Calculated properties

LDA run on Zr8NO2 in P-3m1 finished: density of states within about 0.4 eV of the Fermi level = 0.786 states/eV per atom
BLYP run on tetragonal cesium strontium chloride (CsSrCl3) in P4/mbm, (100) surface plane, 11.6 Å film finished: electron affinity = 1.43 eV
r2SCAN run on tetragonal Pb2Pd in I4/mcm, (100) surface plane, 6.9 Å film finished: density of states within about 0.2 eV of the Fermi level = 0.349 states/eV per atom
PBEsol run on rhombohedral Nb2TaHfC4 in R3m, (11-20) surface plane, 7.9 Å film finished: density of states within about 0.2 eV of the Fermi level = 0.352 states/eV per atom
r2SCAN+D3(BJ) run on cubic AgFr2SbCl6 in Fm-3m, neutral vacant Cl site, 30-atom cell, from the pure elements finished: formation energy = 3.03 eV
HSE06 run on trigonal Al2In2N3P in P3m1, neutral vacant Al site (site 1 of 2), 32-atom cell finished: density of states within about 0.4 eV of the Fermi level = 0.159 states/eV per atom
MACE-MPA-0 (machine-learned potential) run on Ca4MgZn3 in I4/mmm finished: formation energy = -0.19 eV/atom
BEEF-vdW run on CaIn2SnTe4 in P2/m, Mg substituting for In (site 2 of 2), 1 in 8 finished: density of states within about 0.4 eV of the Fermi level = 0.425 states/eV per atom
SOGGA run on tetragonal AlPt6Sc in P4/mmm, substitutional Ga on the Pt site (next to 4 Al and 8 Pt), 1 in 24 finished: substitution energy = -0.95 eV
r2SCAN+rVV10 run on Ag2SnSSe2 in Cmc21, (010) surface, 7.2 Å film finished: surface energy = 0.27 J/m2
HSE06 run on orthorhombic GaSr4Si3 in Pmm2, substitutional Sn on the Ga site, 1 in 4 (remark: doubtful: the average over energy may be far from the value at the Fermi level itself, and can even change the other way) finished: density of states within about 0.4 eV of the Fermi level = 0.244 states/eV per atom
r2SCAN+D3(BJ) run on AlBrI2 in Cm, neutral Al vacancy, 36-atom cell finished: mean outward shift of the defect site's first shell of neighbours = -0.224 Å, largest shift of a host atom = 1.734 Å
LDA run on tetragonal PdTa5 in P4/mmm finished: density of states within about 0.2 eV of the Fermi level = 0.989 states/eV per atom
LDA run on SrPdBi2O6 in R3, Si substituting for Bi (site 2 of 2), 1 in 8 (remark: doubtful: it includes the strain energy of another functional's geometry) finished: substitution energy = -2.21 eV
HSE06+D3(BJ) run on trigonal Nb2ZrHf2S10 in P3m1 finished: density of states within about 0.4 eV of the Fermi level = 0.252 states/eV per atom
r2SCAN run on tetragonal AgPdY2 in P4/mmm, (110) surface plane, 19.8 Å film (remark: doubtful) finished: density of states within about 0.2 eV of the Fermi level = 0.671 states/eV per atom
r2SCAN run on trigonal Ag2CaSe2 in P-3m1, substitutional Bi on the Ca site, 1 in 6 finished: substitution energy = 5.07 eV
r2SCAN run on monoclinic Pd2Ca3As4 in C2/m, (001) surface plane, 16.1 Å film finished: mean distance to the nearest neighbour = 2.630 Å, distance between the film's outermost nuclei = 14.23 Å, shortest distance between two atoms = 2.383 Å
r2SCAN run on tetragonal Al3Fe4Ta in P4/mmm, neutral vacant Al site (next to 5 Al, 8 Fe and 1 Ta), 32-atom cell (remark: doubtful: the cells may be in different spin or electronic states, so their differences needn't come from the stated change) finished: density of states within about 0.4 eV of the Fermi level = 0.619 states/eV per atom, spin polarisation near the Fermi level = -35.67 %, net spin moment of the cell = 18.25 μB
EAM (force field) run on CoPt2Ni3 in P-3m1, (10-10) surface, 4.6 Å film finished: surface energy = 2.40 J/m2
PBEsol run on tetragonal Rh5ZrSc4 in P4/mmm, (110) surface plane, 4.5 Å film finished: work function = 3.84 eV
r2SCAN+D3(BJ) run on ZrTiSe4 in P2/m, Sc substituting for Zr, 1 in 4 finished: density of states within about 0.4 eV of the Fermi level = 0.195 states/eV per atom
vdW-DF-C09 run on 2H-VS2 in P63/mmc, Ta substituting for V, 1 in 8 finished: density of states within about 0.4 eV of the Fermi level = 0.622 states/eV per atom, spin polarisation near the Fermi level = -8.57 %, net spin moment of the cell = 4.25 μB, largest spin moment on one atom = 0.599 μB
r2SCAN run on tetragonal AuRh2Y2 in P4/mbm finished: lattice constant a = 7.236 Å, lattice constant c = 3.844 Å, density = 9.581 g/cm³, mean distance to the nearest neighbour = 2.752 Å, shortest distance between two atoms = 2.697 Å